Formula & Space group & Case & Theory & Remark & Result \\
\hline
baddeleyite-type hafnium(IV) oxide & - & complex formed by F at the O position and N at the O position, charge 0, on the O site with 3 Hf at 2.04 to 2.14 Å and the O site with 4 Hf at 2.14 to 2.25 Å & r²SCAN & such values missed their lab check, which had only other elements; the frozen core may make Hf's shifts 10 to 20% too large & initial-state Hf 4f ΔBE referenced to the defect-free host (1 atom, distance to defect center 1.8 Å, algebraic minimum over 2 nonequivalent sites at that distance) -0.12 eV; initial-state chemical shift of the hafnium 4f binding energy, referenced to the perfect lattice, for the atom with the higher value of 2 distinct kinds lying 1.8 Å from the centre of the defect -0.01 eV; Hf 4f EB(defective) − EB(pristine) in the initial-state picture for an atom 2.7 Å from the defect centre -0.19 eV; Hf 4f EB(defective) − EB(pristine) in the initial-state picture for an atom 3.1 Å from the defect centre -0.22 eV; Hf 4f EB(defective) − EB(pristine) in the initial-state picture for an atom 3.3 Å from the defect centre 0.19 eV \\
ordered Hf0.5Zr0.5O2 & No. 7 & complex formed by Al at the Hf position and H at an interstitial site, polar orthorhombic phase, Hf and Zr in alternate (001) planes, charge 0 & r²SCAN & such values missed their lab check, which had only other elements & Hf 4f EB(defective) − EB(pristine) in the initial-state picture for an atom 3.2 Å from the defect centre 0.17 eV; Zr 3d EB(defective) − EB(pristine) in the initial-state picture for an atom 3.3 Å from the defect centre 0.13 eV; Hf 4f EB(defective) − EB(pristine) in the initial-state picture for an atom 3.4 Å from the defect centre -0.21 eV; Zr 3d EB(defective) − EB(pristine) in the initial-state picture for an atom 3.4 Å from the defect centre -0.23 eV; Zr 3d EB(defective) − EB(pristine) in the initial-state picture for an atom 4.1 Å from the defect centre -0.08 eV \\
hafnium(IV) silicate & No. 141 & La at the Hf position, charge -1 & r²SCAN & such values missed their lab check, which had only other elements; the frozen core may make Hf's shifts 10 to 20% too large & initial-state contribution to the Hf 4f XPS binding-energy shift from the pristine crystal, averaged over 4 atoms 3.6 Å from the defect centre -0.32 eV \\